Computed values

DFT (PBEsol) predicts that the (100) face of Hg₂Zn₃S₅ (Imm2, no. 44) (thickness t = 5.9 Å) has a CBM depth below vacuum of 4.21 eV.
r2SCAN+D3(BJ) gives Cd substituting for Al in CuAlSTe (I212121) (1 in 8) a calculated width of the largest electronic gap close to E_F of 1.069 eV and a calculated E_LUMO − E_HOMO of 0.000 eV.
r2SCAN+rVV10 gives S at the Se position (S_Se) (next to 3 As) in Sn₂As₂Se₅ (P-3m1, no. 164) (1 in every 20 substituted) (remark: doubtful: the cells may differ in a second way, such as a distortion that only some of them made, so their differences needn't come from the stated change) a substitutional energy of 0.07 eV.
r2SCAN meta-GGA predicts that a neutral vanadium monovacancy (v_V) in VPd₉Zn₂ (P4/mmm, no. 123) (48-atom simulation cell, with respect to the elemental phases) has a defect formation enthalpy ΔH_f of 2.44 eV.
HSE06 hybrid DFT predicts that the (11-20) face of Ga₃AlPAs₃ (P3m1, no. 156) (thickness t = 5.9 Å) has a CBM depth below vacuum of 4.31 eV.
r2SCAN meta-GGA predicts that the (11-20) surface of Sr2RhZn (R3m) (8.6 Å film) has a vacuum work function of 2.68 eV.
DFT (PBEsol) gives a neutral Sc monovacancy (V_Sc) in Sc₂Ru₃In (Cmmm, no. 65) (supercell size: 24 atoms) an average DOS within approximately ±0.4 eV of the Fermi level of 0.818 states/eV per atom.
MACE-MPA-0 (machine-learned potential) predicts that a neutral Ti antisite on the Sn site (Ti_Sn) in Ti₄AlSnC₂ (P-6m2, no. 187) (32-atom simulation cell, with respect to the elemental phases) has a defect formation enthalpy ΔH_f of 0.69 eV.
r2SCAN meta-GGA gives Zn at the vanadium position (Zn_V) in pyrochlore Y₂V₂O₇ (1 in every 8 substituted) an average DOS within approximately ±0.4 eV of the Fermi level of 0.190 states/eV per atom, a near-E_F spin polarization of 99.86 %, a cell spin magnetic moment of 5 μB and a maximum spin magnetic moment on a single atom of 0.833 μB.
r2SCAN+D4 gives a sheet of As (P-3m1) (1 layer) a VBM depth below vacuum of 5.67 eV.
r2SCAN+D4 predicts that the (10-10) face of Sr₂CaO₃ (P-3m1, no. 164) (thickness t = 9.2 Å) has a CBM depth below vacuum of 1.82 eV.
DFT (PBEsol) predicts that Hf₂Ta₂NbC₅ (I4/mmm, no. 139) has an E_f of -0.81 eV/atom.
mBEEF predicts that the (010) face of Ru₂PtCuAl₂ (Cmmm, no. 65) (thickness t = 12.6 Å) (remark: doubtful: it includes the strain energy of another functional's geometry) has a surface energy of 2.61 J/m2.
optB88-vdW gives HfNbMn₂ (Fm-3m, no. 225) an average DOS within approximately ±0.2 eV of the Fermi level of 0.808 states/eV per atom, a ⟨v_F⟩ of 3.925 10⁵ m/s, a near-E_F spin polarization of -18.32 % and a maximum spin magnetic moment on a single atom of 0.288 μB.
DFT (PBEsol) gives the (100) surface of LaIr2Al2 (P4/nmm) (10.7 Å film) a vacuum work function of 4.00 eV.
HSE06 hybrid DFT predicts that the (101) surface of Ti3RhPt2 (P4/mmm) (10.9 Å film) has a calculated band-gap energy of 0.00 eV.
r2SCAN meta-GGA predicts that Ta₄SiSe₈ (F-43m, no. 216) has a lattice parameter a of 10.40 Å, a calculated density of 8.169 g/cm3, an average distance from each atom to its closest neighbor of 2.471 Å and a smallest interatomic separation of 2.390 Å.
HSE06 hybrid DFT gives a neutral Y monovacancy (V_Y) (site 2 of 2) in Y₃GeTe₂ (Immm, no. 71) (30-atom simulation cell, with respect to the elemental phases) (remark: doubtful: it includes the strain energy of another functional's geometry) a defect formation enthalpy ΔH_f of 2.69 eV.
DFT (PBEsol) gives neutral interstitial N (Nᵢ) in B₃N₂As (I-4m2, no. 119) (supercell size: 30 atoms) a calculated width of the largest electronic gap close to E_F of 0.367 eV and a calculated E_LUMO − E_HOMO of 0.000 eV.
r2SCAN meta-GGA predicts that a neutral Ga antisite on the Sc site (Ga_Sc) in Sc₂In₃GaN₆ (C2/m, no. 12) (supercell size: 36 atoms) (remark: doubtful: the cells may differ in a second way, such as a distortion that only some of them made, so their differences needn't come from the stated change) has a maximum host-atom displacement of 0.250 Å.
HSE06 hybrid DFT predicts that Bi at the S position (Bi_S) (next to 1 Ag, 2 Y and 1 Zr) in YAgZrS₄ (Imma, no. 74) (1 in every 16 substituted) has a calculated width of the largest electronic gap close to E_F of 0.468 eV and a calculated E_LUMO − E_HOMO of 0.000 eV.
DFT (PBEsol) gives Ni₂AuSn₄ (C2/m, no. 12) a mean atomic volume of 19.4 A^3/atom.
HSE06 hybrid DFT predicts that CdSnZnO3 (P21/m) has a lattice parameter a of 5.251 Å, a b lattice parameter of 4.225 Å, a c-axis length of 7.672 Å, a calculated density of 6.722 g/cm3, an average distance from each atom to its closest neighbor of 2.053 Å and a lattice angle β of the conventional cell of 90.20 deg.
DFT (PBEsol) gives the (100) face of Cu₂GeSe₂Te (Imm2, no. 44) (thickness t = 8.1 Å) a surface energy of 0.37 J/m2.